Computed values

At the SevenNet-l3i5 (machine-learned potential) level, neutral Ga on the Mg site in Ga2Ir4MgSc in P4/mmm (32 atoms per supercell, pure elements as reference) shows a ΔE_f of -0.17 eV.